First-principles data

| formula | symmetry | system | measured | theory | remark | result |
|---|---|---|---|---|---|---|
| Ag1 F3 Li2 | P-3m1, #164 | at p = 4.5 GPa | - | DFT-PBEsol | - | photon energy at which the absorption coefficient reaches 10 μm⁻¹ 3.768 eV; optical reflectivity at a wavelength of 589 nm 9.797 %; optical constant n at 589 nm 1.911; 589 nm extinction coefficient 0.000; optical constant n at 193 nm 1.303; 193 nm extinction coefficient 0.655 |
| YScO3 | Pnma | +1.5% uniaxial strain along [100] | - | DD-PBE0 | - | photon energy at which the absorption coefficient reaches 10 μm⁻¹ 6.886 eV; optical reflectivity at a wavelength of 589 nm 10.90 %; optical constant n at 589 nm 1.986; 589 nm extinction coefficient 0.000; optical constant n at 193 nm 2.518; 193 nm extinction coefficient 0.000 |
| Ba1 Fe1 La1 O6 Ti1 | I-4, #82 | - | - | hybrid DFT (HSE06) | not the ground state | photon energy at which the absorption coefficient reaches 10 μm⁻¹ 4.131 eV; optical reflectivity at a wavelength of 589 nm 15.25 %; optical constant n at 589 nm 2.281; 589 nm extinction coefficient 0.000; optical constant n at 193 nm 2.622; 193 nm extinction coefficient 1.030 |
| Al3 As5 In3 Sb1 | P3m1, #156 | - | - | LAK | - | photon energy at which the absorption coefficient reaches 10 μm⁻¹ 2.510 eV; optical reflectivity at a wavelength of 589 nm 31.17 %; optical constant n at 589 nm 3.511; 589 nm extinction coefficient 0.236; optical constant n at 193 nm 1.299; 193 nm extinction coefficient 2.561 |
| CaSnN2 | P4/nmm | on the lattice of CaZrN2 | - | hybrid DFT (HSE06) | - | photon energy at which the absorption coefficient reaches 10 μm⁻¹ 3.450 eV; optical reflectivity at a wavelength of 589 nm 18.04 %; optical constant n at 589 nm 2.477; 589 nm extinction coefficient 0.004; optical constant n at 193 nm 2.324; 193 nm extinction coefficient 1.174 |
| Hf1 I2 O1 | R3m, #160 | - | - | HSE06+D3 | - | photon energy at which the absorption coefficient reaches 10 μm⁻¹ 3.535 eV; optical reflectivity at a wavelength of 589 nm 22.36 %; optical constant n at 589 nm 2.786; 589 nm extinction coefficient 0.140; optical constant n at 193 nm 2.228; 193 nm extinction coefficient 1.405 |
| Al2 B6 N5 P3 | P3m1, #156 | uniaxially strained by +2% along [1-100], zero transverse strain | - | TM | - | photon energy at which the absorption coefficient reaches 10 μm⁻¹ 3.373 eV; optical reflectivity at a wavelength of 589 nm 23.28 %; optical constant n at 589 nm 2.864; 589 nm extinction coefficient 0.030; optical constant n at 193 nm 3.085; 193 nm extinction coefficient 1.590 |
| Y2Se3 | P-3m1 | - | - | GW (G0W0 from PBEsol) | - | photon energy at which the absorption coefficient reaches 10 μm⁻¹ 2.912 eV; optical reflectivity at a wavelength of 589 nm 26.55 %; optical constant n at 589 nm 3.126; 589 nm extinction coefficient 0.000; optical constant n at 193 nm 2.207; 193 nm extinction coefficient 2.176 |
| CaTiPb2O6 | F-43m | - | - | DFT (r2SCAN) | - | photon energy at which the absorption coefficient reaches 10 μm⁻¹ 3.578 eV; optical reflectivity at a wavelength of 589 nm 19.43 %; optical constant n at 589 nm 2.576; 589 nm extinction coefficient 0.000; optical constant n at 193 nm 1.965; 193 nm extinction coefficient 1.492 |
| Ba3V2O8 | R-3m | +1% uniaxial strain along [1-100] | - | LAK | - | photon energy at which the absorption coefficient reaches 10 μm⁻¹ 4.403 eV; optical reflectivity at a wavelength of 589 nm 12.44 %; optical constant n at 589 nm 2.090; 589 nm extinction coefficient 0.000; optical constant n at 193 nm 2.074; 193 nm extinction coefficient 0.780 |
| N3 P1 Si2 | P21, #4 | - | - | GW (G0W0 from HSE06) | - | photon energy at which the absorption coefficient reaches 10 μm⁻¹ 4.063 eV; optical reflectivity at a wavelength of 589 nm 19.59 %; optical constant n at 589 nm 2.588; 589 nm extinction coefficient 0.000; optical constant n at 193 nm 2.974; 193 nm extinction coefficient 1.230 |
| As1 Bi1 Ca2 O1 Sr2 | I4mm, #107 | +3% biaxial strain in (110), no Poisson relaxation | - | DFT (r2SCAN) | - | photon energy at which the absorption coefficient reaches 10 μm⁻¹ 2.250 eV; optical reflectivity at a wavelength of 589 nm 30.16 %; optical constant n at 589 nm 3.405; optical constant n at 193 nm 1.235; 193 nm extinction coefficient 1.678 |
| BiVO4 | Cmcm | - | BiVO4 (phase not stated): refractive index = 2.45 (at 670 nm, mean index) | DFT-PBEsol | - | photon energy at which the absorption coefficient reaches 10 μm⁻¹ 2.651 eV; optical reflectivity at a wavelength of 589 nm 20.98 %; optical constant n at 589 nm 2.690; 589 nm extinction coefficient 0.006; optical constant n at 193 nm 1.966 |
| Bi1 Cs1 Sr1 | P4/nmm, #129 | at p = 1 GPa | - | HSEsol | - | photon energy at which the absorption coefficient reaches 10 μm⁻¹ 2.144 eV; optical reflectivity at a wavelength of 589 nm 29.93 %; optical constant n at 589 nm 3.359; 589 nm extinction coefficient 0.419; optical constant n at 193 nm 0.993; 193 nm extinction coefficient 1.095 |
| O5 Se1 Sn1 | C2/c, #15 | at p = 6 GPa | - | DFT (r2SCAN) | - | photon energy at which the absorption coefficient reaches 10 μm⁻¹ 4.310 eV; optical reflectivity at a wavelength of 589 nm 10.22 %; optical constant n at 589 nm 1.940; 589 nm extinction coefficient 0.000; optical constant n at 193 nm 2.084; 193 nm extinction coefficient 0.485 |
| Ir8 S7 Te5 | P1, #1 | -1.2% (001) biaxial strain | - | PBE0-1/3 | - | photon energy at which the absorption coefficient reaches 10 μm⁻¹ 2.324 eV; optical reflectivity at a wavelength of 589 nm 40.79 %; optical constant n at 589 nm 4.529; 589 nm extinction coefficient 0.159; optical constant n at 193 nm 2.186; 193 nm extinction coefficient 2.469 |
| HgCN2 (mercury(II) cyanamide) | P21/c, #14 | -0.5% (001) biaxial strain | - | r2SCAN+rVV10 | - | photon energy at which the absorption coefficient reaches 10 μm⁻¹ 3.219 eV; optical reflectivity at a wavelength of 589 nm 16.79 %; optical constant n at 589 nm 2.388; 589 nm extinction coefficient 0.000; optical constant n at 193 nm 2.095; 193 nm extinction coefficient 1.182 |
| chalcopyrite copper aluminum disulfide | - | - | refractive index = 2.4 (chalcopyrite) | DFT (r2SCAN) | - | photon energy at which the absorption coefficient reaches 10 μm⁻¹ 3.418 eV; optical reflectivity at a wavelength of 589 nm 20.76 %; optical constant n at 589 nm 2.674; 589 nm extinction coefficient 0.000; optical constant n at 193 nm 2.708; 193 nm extinction coefficient 0.999 |
| anorpiment (As2S3) | P-1 | at 0.5 GPa | As2S3 (amorphous) at ambient pressure: refractive index = 2.4 (fiber glass) | r2SCAN+D3(BJ) | - | photon energy at which the absorption coefficient reaches 10 μm⁻¹ 2.741 eV; optical reflectivity at a wavelength of 589 nm 25.98 %; optical constant n at 589 nm 3.079; 589 nm extinction coefficient 0.005; optical constant n at 193 nm 1.920; 193 nm extinction coefficient 1.954 |
| Ca2 Mg1 Se7 Si2 | P-421m, #113 | - | - | vdW-DF2 | - | photon energy at which the absorption coefficient reaches 10 μm⁻¹ 3.079 eV; optical reflectivity at a wavelength of 589 nm 21.74 %; optical constant n at 589 nm 2.747; 589 nm extinction coefficient 0.000; optical constant n at 193 nm 1.945; 193 nm extinction coefficient 1.885 |
| perovskite SrBiO3 | - | +3% (010) biaxial strain | - | r2SCAN-L | - | photon energy at which the absorption coefficient reaches 10 μm⁻¹ 1.170 eV; optical reflectivity at a wavelength of 589 nm 14.59 %; optical constant n at 589 nm 2.157; 589 nm extinction coefficient 0.369; optical constant n at 193 nm 1.530; 193 nm extinction coefficient 1.352 |
| double perovskite LiLa2RuO6 | - | +2.4% (001) biaxial strain | - | hybrid DFT (HSE06) | - | photon energy at which the absorption coefficient reaches 10 μm⁻¹ 3.545 eV; optical reflectivity at a wavelength of 589 nm 16.52 %; optical constant n at 589 nm 2.369; 589 nm extinction coefficient 0.000; optical constant n at 193 nm 2.799; 193 nm extinction coefficient 0.699 |
| O12 Sc6 Te1 | R-3, #148 | at p = 8 GPa | - | hybrid DFT (HSE06) | - | photon energy at which the absorption coefficient reaches 10 μm⁻¹ 6.675 eV; optical reflectivity at a wavelength of 589 nm 10.50 %; optical constant n at 589 nm 1.959; 589 nm extinction coefficient 0.000; optical constant n at 193 nm 2.455; 193 nm extinction coefficient 0.093 |
| ZnTa2O6 (zinc tantalate) | P42/mnm, #136 | +1.5% (100) biaxial strain | - | B3PW91 | - | photon energy at which the absorption coefficient reaches 10 μm⁻¹ 5.187 eV; optical reflectivity at a wavelength of 589 nm 13.86 %; optical constant n at 589 nm 2.186; 589 nm extinction coefficient 0.000; optical constant n at 193 nm 2.857; 193 nm extinction coefficient 1.399 |